First-principles data

Task: estimate the r²SCAN+U+rVV10 result for Cl6 Ni1 Pb1 Rb2 (space group Fm-3m, No. 225).
Answer: sizes of spin moments (with spin-orbit coupling, Ni) 1.64 μB

Task: estimate the DFT-r2SCAN result for Bi1 Na3 Pu2 S6 (space group C2/m, No. 12).
Answer: sizes of spin moments (with spin-orbit coupling, Pu) 4.56 μB

Task: estimate the r²SCAN+rVV10 result for C1 F11 N1 S3 Sb2 (space group P-1, No. 2).
Answer: sizes of spin moments (with spin-orbit coupling, S) 0.13 μB and net spin moment (with spin-orbit coupling) 1.00 μB per formula unit

Q: What does r²SCAN+rVV10 give for Br4 Cl2 Np1 (space group P-1, No. 2)?
A: The sizes of spin moments (with spin-orbit coupling, Np) is 1.35 μB.